* monoclinic HfO₂ (P2₁/c, #14), Ca on the Hf site paired with Ta on the Hf site (CaHf–TaHf), charge -2, spin 1/2, about C1 symmetry, nucleus: Hf with 7 O at 2.04 to 2.24 Å, 3.58 Å from the atom with the most spin: r²SCAN on HSE06 geometries (remark: hardly checked against measurements for such a metal; the isotropic part lacks core polarization) ¹⁷⁷Hf Fermi contact hyperfine interaction 4.57 MHz, ¹⁷⁷Hf dipolar HFC A_dip (A∥ = A_iso + 2A_dip) -0.22 MHz